Calculated properties

Task: estimate the r²SCAN result for ordered HgSe0.5Te0.5 (space group P-4m2) (ordered P-4m2 structure with 67% unlike-atom pairs).
Answer: configurational energy relative to the ordered P-4m2 structure containing 33% unlike pairs 2.705 meV per atom